Simulation summary

Sr2Pt4Ga3As in P-4m2, no. 115 by r2SCAN -> D_calc 10.4 g/cc